First-principles data

Compound, Space group, System, Method, Remark, Substitutional energy [eV]
RhMg2Sr, R3m, "Ca_Mg defect (site 1 of 2), 1 in 16", HSE06 hybrid DFT, -, 0.38
In5Ga3Te2Se6, P1, "Pb substituting for In (site 1 of 5), 1 in 10", r²SCAN+rVV10, doubtful: it includes the strain energy of another functional's geometry, 1.44
211 MAX phase AlTi2C, -, "O_C defect, 1 in 8", DFT (PBEsol), -, -3.66
Cd2RaSb2, P-3m1, "In_Cd defect, 1 in 12", r²SCAN+SOC, doubtful: it includes the strain energy of another functional's geometry, 0.49
HfTi3Al2, P-3m1, "Pb substituting for Al, 1 in 12", PET-MAD-S 1.6 (machine-learned potential), -, 0.83
ZrNbSn2S8, Pm, "In substituting for Sn (site 2 of 2), 1 in 8", mBEEF, doubtful: it includes the strain energy of another functional's geometry, -0.30
Ga4In2As3Sb3, P31m, "Pb_In defect, 1 in 6", r2SCAN meta-GGA, doubtful, 1.10
In3Y10Te3, P-62m, "S_Te defect, 1 in 6", DFT-LDA, doubtful: it includes the strain energy of another functional's geometry, -0.55
Rh9La3B2Sb, P-3m1, "Cl_B defect, 1 in 4", SevenNet-0 (machine-learned potential), -, 3.02
Ni3RuTi4, P4/mmm, "Pt_Ni defect (site 2 of 3), 1 in 12", DFT (PBEsol), -, -0.92
SbTaO4, Pnna, "Sn_Ta defect, 1 in 8", DFT (PBEsol), -, 6.07
Ba4NaB3N6, Im-3m, "O_N defect, 1 in 12", MACE-MPA-0 (machine-learned potential), -, -2.87
ilmenite-type zinc metagermanate, -, "Fe_Ge defect, 1 in 8", HSE06 hybrid DFT, doubtful: it includes the strain energy of another functional's geometry, 2.29
Au5Ca4Si3, Cm, "Sb_Si defect (site 3 of 3), 1 in 9", HSE06 hybrid DFT, -, -0.25
BaY2O4, Fd-3m, "Ca substituting for Ba, 1 in 8", r²SCAN+SOC, -, -0.45
Fr3K2AgSb2, R-3m, "Te substituting for Sb, 1 in 8", DFT (PBEsol), doubtful, -0.40
WHfSi, Pnma, "Ir_W defect, 1 in 8", PET-OMat-S (machine-learned potential), -, -0.48
AgWSr2O6, C2/m, "Ca_Sr defect, 1 in 6", HSE06 hybrid DFT, "doubtful: the cells may differ in a second way, such as a distortion that only some of them made, so their differences needn't come from the stated change", -0.35
Sc8As3SeS4, R-3m, "P_As defect, 1 in 6", HSE06 hybrid DFT, -, -0.38
Ca3Ga3Si2TaO14, P321, "Cl substituting for O (next to 1 Ga and 1 Si), 1 in 28", HSE06 hybrid DFT, doubtful: it includes the strain energy of another functional's geometry, 5.35
Rh6HfSi4, P-6m2, "Co_Rh defect (5-fold site), 1 in 18", MACE-MPA-0 (machine-learned potential), -, 0.74
Na2TlAs, P21/m, "Pb substituting for Na (next to 4 As, 5 Na and 3 Tl), 1 in 24", r2SCAN meta-GGA, -, 1.25
Si6CGe5, C222, "Al_Si defect (next to 1 C), 1 in 12", TM, doubtful: it includes the strain energy of another functional's geometry, 0.15
delafossite CuScO2, R-3m, "Si_O defect, 1 in 14", MACE-MPA-0 (machine-learned potential), -, 6.21
PtRh2, P-3m1, "Al_Pt defect, 1 in 9", HSE06 hybrid DFT, -, -3.04
InCuMg2S4, I-42m, "Cl_S defect, 1 in 16", HSE06 hybrid DFT, doubtful: it includes the strain energy of another functional's geometry, 1.03
CaF2-type nickel disilicide, -, "Rh_Ni defect, 1 in 8", rMS-RPBEl, -, -0.57
Ga4Ag2PdBa, R-3m, "Cu_Pd defect, 1 in 4", DFT (PBEsol), -, 1.17
TlNaO2, P6_3/mmc, "Hg_Na defect, 1 in 8", SevenNet-0 (machine-learned potential), -, 2.75
Sn2Ba3O7, I4/mmm, "In_Sn defect, 1 in 4", r²SCAN+rVV10, doubtful: it includes the strain energy of another functional's geometry, 2.41
A15 Mo3Ge, Pm-3n, "W substituting for Mo, 1 in 24", DFT (PBEsol), -, 0.40
ZnIr2Se4, I41/amd, "P substituting for Se, 1 in 16", r2SCAN meta-GGA, -, 0.50